Computed values

According to DFT-HSE06, Y2ScAg (No. 123) has a computed band gap of 0.00 eV.